First-principles data

Calculations on inverse perovskite Sc₃InN with a learned potential, Reuss's bound at 300 K, on a structure that the potential relaxed and DFT didn't yield a KR (300 K, MLIP) of 113.6 GPa. With a learned potential, Reuss's bound at 300 K, on a structure that the potential relaxed and DFT didn't, we obtain for TlSe-type TlInSe₂ a KR (300 K, MLIP) of 29.6 GPa. Calculations on orthorhombic GaAl₂N₃ in Cmc2₁ with a learned potential, Reuss's bound at 300 K, on a structure that the potential relaxed and DFT didn't yield a KR (300 K, MLIP) of 201.0 GPa.